Calculations on Al2Ge3O9 (space group P321) with r2SCAN yield a volume of 13.6 Å³/atom.

Calculations on rock-salt BaTe with the study of doping limits (r²SCAN, against HSE06's band edges) yield a p-type doping limit above the valence-band top of -0.37 eV, a n-type doping limit below the conduction-band bottom of -1.50 eV and a higher doping limit of -0.37 eV.

With r²SCAN+rVV10, we obtain for ordered HgTe0.8Se0.2 (space group R3m) a volume of 33.6 Å³/atom.

With HSEsol, we obtain for CaHgO2 (calcium mercury oxide) (space group R-3m) a calculated band gap of 3.74 eV.

With r²SCANh, we obtain for Ag15ZnSiP15N32 (space group I-4) a volume of 10.9 Å³/atom.

With r2SCAN, we obtain for Li3La4ZnSbO4Te3 (space group Cm) a formation energy of -2.34 eV/atom.

With r²SCANh, we obtain for BiCu15CdZn8Ge7S32 (space group P-4) a calculated band gap of 1.28 eV.

With r2SCAN, we obtain for KLa12Sn2VO24 (space group R3) a density of 5.68 g/cm³ and an energy above competing phases of 112 meV/atom.

With r2SCAN, we obtain for Ag3Cl2F2 (space group P-1) a calculated band gap of 0.00 eV.

With r²SCAN+rVV10, we obtain for a (102) slab of Sn9Te10 (tin telluride) (space group P4/mmm) a surface energy of 0.36 J/m2.

Calculations on BeGaPSe (space group R3m) with HSE06+D3 yield a net magnetic moment of 0.00 μB/atom.

With PET-MAD corrected by r²SCAN, by classical dynamics, we obtain for Nb4AlSb2 (niobium aluminum antimonide) (space group I4/mcm) (temperature: 1600) a mean linear thermal expansion from 300 K to 1600 K in dynamics under a potential corrected by DFT of 9.0 10⁻⁶/K.

With r²SCAN+rVV10, we obtain for a (110) slab of KInTe2 (potassium indium telluride) (space group I4/mcm) a surface energy of 0.31 J/m2.

With r2SCAN, we obtain for MgBeAl4Si2N8 (space group Pm) a density of 3.23 g/cm³, an energy above competing phases of 33 meV/atom and a cohesive energy of 5.69 eV/atom.

Calculations on CaMgO2 (calcium magnesium oxide) (space group Pmmn) with r2SCAN yield a shear modulus of 93 GPa and a Young's modulus of 226 GPa.

Calculations on BaSc2Ge2 (barium scandium germanide) (space group I4/mmm) with r²SCAN+rVV10 yield a bulk modulus of 31 GPa.